Calculated properties

| crystal | symmetry | system | method | remark | result |
|---|---|---|---|---|---|
| BeCdSn2P4 | I-4 | - | HSE06 | - | heat of formation -0.19 eV per atom |
| Sr2NiCu3Si2 | P3m1 | neutral B interstitial, 32-atom cell, from the pure elements | HSE06 | doubtful: it includes the strain energy of another functional's geometry | E<sub>f</sub> 1.46 eV |
| Cu<sub>2</sub>ZnSiSSe<sub>3</sub> | #8 | (0 1 0)-oriented surface, slab thickness = 15.4 Å | HSEsol | - | ionization potential 6.07 eV |
| Cu<sub>2</sub>HfSeS<sub>2</sub> | #11 | - | r2SCAN | doubtful | average electron effective mass 0.81 m_e |
| La<sub>6</sub>P<sub>5</sub>S | #12 | - | SOGGA | - | computed energy band gap 0.00 eV |
| EuPtGe | P213 | Sr substituting for Eu, 1 in 8 | PBEsol | - | average DOS within approximately ±0.4 eV of the Fermi level 2.368 states/eV per atom; spin polarization near the Fermi level 88.32 %; total magnetization of the cell 48.31 Bohr magnetons; maximum spin magnetic moment on a single atom 6.775 Bohr magnetons |
| Ag5Cu3 | I4mm | - | r²SCAN+SOC | - | computed energy band gap 0.00 eV |
| BaNi<sub>2</sub>Ga<sub>2</sub> | #139 | (1 0 0)-oriented surface, slab thickness = 8.3 Å | PBEsol | - | E<sub>surf</sub> 0.94 J/m^2 |
| SrCa2Te3 | P-3m1 | P substituting for Te (next to 6 Ca), 16.7% P | r2SCAN | - | total magnetization of the cell 1 Bohr magnetons |
| NbPtSeSTe<sub>2</sub> | - | freestanding sheet | WC | doubtful | electron work function 4.53 eV |
| Rb<sub>2</sub>K<sub>2</sub>CdP<sub>2</sub> | #166 | - | MACE-MPA-0 (machine-learned potential) | without LO-TO splitting | maximum zone-center phonon frequency (no LO-TO splitting) 358 1/cm |
| TaNi<sub>2</sub>Al<sub>5</sub> | #139 | - | PBEsol | - | bulk modulus B<sub>0</sub> 150 GPa |